Computed values

At the HSEsol level, C18H14O2Se2 (space group P-1, No. 2) shows a calculated band gap of 1.13 eV.
According to rev-vdW-DF2, nitronium nitrate (N2O5) (1 GPa) has a calculated minimum direct band gap of 1.155 eV.
At the r2SCAN meta-GGA level, Ti4GeN2 (space group Cmcm, No. 63) shows a lattice parameter a of 3.189 Å, a lattice parameter b of 10.20 Å, a lattice constant c of 10.63 Å, a mass per unit volume of 5.609 g/cm^3, a mean nearest-neighbour distance of 2.152 Å and a min. Ti–1NN distance of 2.067 Å.
According to N12, yttrium iron cobalt germanide (Y2FeCoGe4) (space group C2, No. 5) (Amm2 configuration) has an average DOS within approximately ±0.4 eV of the Fermi level of 0.762 states/eV per atom.
At the r²SCAN+D3(BJ) level, C5H8F4N2O (space group C2/c, No. 15) (+1.5% isotropic strain within the (001) plane) (remark: doubtful) shows an orientationally averaged effective hole mass (harmonic average) of 8.864 m_e.
At the HSE06 hybrid DFT level, V2FeNi3 (space group P4/mmm) (on the lattice of Mn2FeNi3) shows a total magnetic moment per atom of 0.60 Bohr magnetons per atom.
At the HSE06 hybrid DFT level, iridium mercury sulfide (IrHgS4) (space group P2/m, No. 10) shows an average DOS within approximately ±0.2 eV of the Fermi level of 0.405 states/eV per atom.
At the r2SCAN meta-GGA level, cobalt carbide (Co2C) (space group Pnnm, No. 58) (remark: doubtful: the average over energy may be far from the value at the Fermi level itself, and can even change the other way) shows an average DOS within approximately ±0.2 eV of the Fermi level of 0.892 states/eV per atom.
According to DFT (PBEsol), InSnBi (space group Pnma) (+0.5% biaxial strain in the (010) plane) has an average DOS within approximately ±0.4 eV of the Fermi level of 0.489 states/eV per atom.
At the PBEsol+DMFT level, the Cr-Co compound Cr3Co (space group Pm-3n, No. 223) ([001] axis strained uniaxially by +0.8%) shows a largest lasting magnetic moment of any d shell in the paramagnetic regime of 0.363 μ_B, a max. instantaneous d moment of 2.000 μ_B and a quasiparticle mass enhancement factor m*/mb of 1.482.
At the RPA@r²SCAN level, calcium zinc oxide (Ca2ZnO3) (space group Immm, No. 71) shows a ΔHf of -2.65 eV per atom.
According to PET-MAD-S 1.6 (machine-learned potential), the Ta-Nb-Ru compound Ta3NbRu4 (space group I4/mmm, No. 139) ([110] axis strained uniaxially by -0.8%) has an elastic strain energy of 0.673 meV atom⁻¹ and a uniaxial stress σ (positive in tension) of -1.733 GPa.